Computed values

formula	symmetry	theory	bulk modulus [GPa]
Ca₂GaPt₂	No. 71	PET-MAD-S 1.6 (machine-learned potential)	81
Fr₂Se₃	No. 36	PET-MAD-S 1.6+D3(BJ) (machine-learned potential)	11